Computed values

SrF₂(111) deposited on monolayer MoTe₂ / r2SCAN+rVV10 (remark: this method missed its lab check) / bulk static dielectric constant of the film material along the film normal 6.49 / clamped-ion bulk permittivity of the film material in the film thickness direction 2.18
Fd-3m YNi2(110) on Ia-3 Sc2O3(110) / r2SCAN+rVV10 (remark: this method failed a lab check: work of separation) / interfacial work of separation 2.15 J/m²
crystalline HfVN₂/a-Al₂O₃ / r2SCAN with HSE06 band edges (remark: a learned potential made the glass; doubtful) / p-SBH 5.101 eV
TiIr₃–SiGe(100) interface / r2SCAN / interfacial energy σ 0.26 J/m²
MoIr–4H-SiC(0001̄) interface / r2SCAN with HSE06 band edges (remark: this method failed its lab check) / n-SBH 1.06 eV / p-SBH 2.07 eV
YB₂(112̄0) deposited on AgInS₂(110) / r2SCAN+rVV10 / shortest interfacial contact distance 1.89 Å / interfacial dipole energy -1.87 eV
F-43m BP(100) on Ia-3 In2O3(100) / r2SCAN+rVV10 / shortest interfacial contact distance 1.28 Å
K₂SiF₆(111) on InSe(0001) [P6₃/mmc] / r2SCAN+rVV10 with HSE06 band edges / valence band offset ΔE_v (positive if lower in InSe) -3.81 eV / conduction band offset ΔE_c (positive if lower in InSe) 5.27 eV